Computed values

TiN [Fm3̄m], Hᵢ defect, energetically preferred site, H with 4 Ti and 4 N neighbors, referenced to H₂ gas
functional: r2SCAN
remark: not checked against measurements
solution energy (without zero-point energy): 2.43 eV
solution energy (with zero-point energy): 2.54 eV

nitrogen vacancy near the Al₂O₃/GaN(0001) interface, depth 6.1 Å in GaN, interface 2 = N-polar (0001̄) GaN meeting Al₂O₃, 4 Ga nearest neighbours
functional: HSE06
remark: one site in one model; this method missed its lab check
transition level above valence band of amorphous Al2O3 (0/-1): 4.62 eV
transition level below conduction band of amorphous Al2O3 (0/-1): 0.82 eV

bare Rh(111), C atom (bonded to 3 F, and to Rh of the surface) of intact adsorbed CF3, coverage 1.01 per nm²
functional: RPBE ΔSCF on r²SCAN+rVV10 geometries
remark: its lab check passed, but had no case like this
core-level C 1s binding energy (from the Fermi level, calibrated to one measured line): 289.08 eV

P42/nmc tetragonal modification of HfO₂, film constrained in plane to the (011) net of the polar phase, biaxially strained by 0%, in its own energetically favored orientation
functional: LDA
remark: the same calculation in r2SCAN+rVV10 missed its lab check; functionals disagree widely
mean static permittivity (at fixed strain): 70.2
static permittivity normal to the film (at fixed strain, with its fourfold axis in the film's plane): 105.0
lowest principal static permittivity (at fixed strain): 17.7
middle principal static permittivity (at fixed strain): 87.8
highest principal static permittivity (at fixed strain): 105.0

H⁻ + TeBr⁺ ion-pair channel of gas-phase TeHBr under electron impact
functional: CCSD(T)//ωB97X-D3(BJ)
remark: not checked against measurements
thermochemical threshold energy at 0 K: 10.51 eV

protolytic equilibrium [WO₂(C₃H₃O₄)(OH)(H₂O)] ⇌ [WO₂(C₃H₂O₄)(OH)(H₂O)]⁻ + H⁺ in aqueous medium, ligand, in any protonation state: malonate
functional: ωB97M-V/SMD//B3LYP-D4 with 12 explicit outer waters plus a DLPNO-CCSD(T) correction found without them
remark: the same calculation in ωB97M-V/SMD missed its lab check; the method's mean absolute error on like measurements is 1.9 log units
pKa at 25 °C: -0.2

gas-phase dissociative ionization e⁻ + Ga(vinyl)2 → Ga(vinyl)⁺ + C2H3 + 2 e⁻
functional: PBE0-D3(BJ)//ωB97X-D3(BJ)
remark: not checked against measurements
thermochemical threshold energy at 0 K: 9.55 eV

bare C54-TiSi2(001), reaction AcOH → C2H3O2* + H* (by C-H scission; AcOH = acetic acid), 1.57 nm² cell
functional: RPBE//r²SCAN+rVV10
remark: not checked against measurements; other bonds change too; the slab has a lower form
reaction energy (from the separated reactants to the adsorbed products): -0.09 eV

clean Mo(110), MoO2Cl2 adsorbed on a full inhibitor layer of 1-hexyne (bound by BuCCH → C6H9* + ½ H2; 5.9 per nm²), less one molecule per cell,, lateral cell area: 1.54 nm²
functional: transition-state theory on r²SCAN+rVV10
remark: not checked against measurements; it binds more strongly between the inhibitors; with estimated vibrations
Arrhenius activation energy of molecular desorption (400 °C): 0.50 eV
log10 of the prefactor of molecular desorption in s⁻¹ (400 °C): 16.4
log10 of the rate constant of molecular desorption in s⁻¹ (250 °C): 11.6
log10 of the rate constant of molecular desorption in s⁻¹ (400 °C): 12.7

gas-phase reaction RhHI2 → RhI + HI
functional: PBE0-D3(BJ)
remark: a ground state's spin is unsure
magnitude of the transition state's imaginary frequency: 598 cm-1
Rh-H distance in the transition state (breaking bond): 2.478 Å
Rh-I distance in the transition state (breaking bond): 2.575 Å
I-H distance in the transition state (forming bond): 1.644 Å

Pt [Fm3̄m], pure shear stress on the (001) plane in the [100] direction
functional: r2SCAN
remark: a lower, probably false magnetic state was set aside
strain normal to the plane (at 1.4% shear strain): 0.1 %
strain normal to the plane (at 2.4% shear strain): 0.3 %
strain normal to the plane (at 3% shear strain): 0.4 %
strain normal to the plane (at 3.5% shear strain): 0.5 %
strain normal to the plane (at 4.4% shear strain): 0.8 %
strain normal to the plane (at 4.7% shear strain): 0.9 %

gaseous GaHCl, name: chlorohydridogallium
functional: CCSD(T)//ωB97X-D3(BJ)
remark: not checked against measurements
vertical ionization energy: 8.61 eV
adiabatic ionization energy: 7.53 eV
vertical electron affinity: 1.49 eV
adiabatic electron affinity: 1.99 eV
anion vertical detachment energy: 2.42 eV

wurtzite GaN [P63mc], Be on Ga's site, net spin 1 μB at charge 0 and 0 μB at charge -1
functional: HSE06
remark: this level is far from its measurements; such values missed their lab check
effective phonon energy (charge 0, along the 0/-1 configuration coordinate): 34 meV
relaxation energy (charge -1, from the geometry of charge 0): 1.21 eV
Huang Rhys factor (charge -1, from the geometry of charge 0): 23
effective phonon energy (charge -1, along the 0/-1 configuration coordinate): 50 meV
emission width at 0 K (electron capture at charge 0): 0.45 eV

gas-phase dissociation i-C3F7 → C3F6 + F, parent molecule: heptafluoroisopropyl radical
functional: r²SCAN-D4//ωB97X-D3(BJ)
remark: not checked against measurements
bond dissociation energy at 0 K: 3.04 eV

a-In-Ga-O (cation ratio In:Ga = 1:5), O atom (bonded to 3 Ga; 3.99 Å from the defect) at an O vacancy holding one H (charge +1; as H on metal; the missing O was bonded to 1 In and 2 Ga; nearest metals Ga at 1.8 Å, In at 2.2 Å, Ga at 2.3 Å, Ga at 3.4 Å and Ga at 3.7 Å)
functional: r2SCAN
remark: such values missed their lab check; a learned potential made the glass
quadrupole coupling C_Q of ¹⁷O: 5.61 MHz
field-gradient asymmetry η: 0.22

clean wurtzite ZnO(101̄0) surface, reaction Zn* + Hhfac(g) → Zn(hfac)* + H* (on O) at a top Zn atom (originally bonded to 3 O), lateral cell area of 1.34 nm²
functional: rev-vdW-DF2//r²SCAN+rVV10
remark: not checked against measurements
reaction energy of the ligand's uptake: -2.17 eV